Task: estimate the DFT (r2SCAN) result for a S_i center in Hf5Al2C3 (R-3m, No. 166).
Answer: volume that one added S atom takes up 2.3 Å³ and change of the cell's net moment with one S atom added 0.00 μB

Q: What does DFT (r2SCAN) give for a S_i center in Ta3Ge (I-4, No. 82)?
A: The volume that one added S atom takes up is 15.3 Å³ and the change of the cell's net moment with one S atom added is 0.00 μB.

Q: What does DFT (r2SCAN) give for a S_i center in Ti3GaC (Cmcm, No. 63) (remark: with one C atom pushed out of its site)?
A: The volume that one added S atom takes up is 15.9 Å³.

Task: estimate the DFT (r2SCAN) result for a S_i center in Zr2TiN2 (C2/m, No. 12) (remark: with one N atom pushed out of its site).
Answer: volume that one added S atom takes up 13.0 Å³

Task: estimate the DFT (r2SCAN) result for a S_i center in ScHf2N3 (P-3m1, No. 164) (remark: with one N atom pushed out of its site).
Answer: volume that one added S atom takes up 23.5 Å³

Q: What does DFT (r2SCAN) give for a S_i center in Mo3Zn2N (P4_132, No. 213) (remark: with one N atom pushed out of its site)?
A: The volume that one added S atom takes up is 24.9 Å³.

Task: estimate the DFT (r2SCAN) result for a S_i center in Hf2GeN (P6_3/mmc, No. 194) (remark: with one Ge atom pushed out of its site).
Answer: volume that one added S atom takes up 16.1 Å³

Q: What does DFT (r2SCAN) give for a S_i center in PdAs2O6 (P-31m, No. 162)?
A: The volume that one added S atom takes up is 34.4 Å³ and the change of the cell's net moment with one S atom added is 6 μB.